Within HSE06 ΔSCF on r2SCAN geometries, Sn on Y's site in cubic Y2O3 (space group Ia-3) (charge +1, on the Y site with 6 O at 2.28 Å, atom: Y with 6 O at 2.24 to 2.38 Å, 3.5 Å from the defect) (remark: such values missed their lab check, which had only other elements) is found to have an Y 3d core-level shift relative to the same site in the perfect crystal of 0.39 eV and an Y 3d BE shift referenced to the mean over Y sites in the pristine host of 0.36 eV.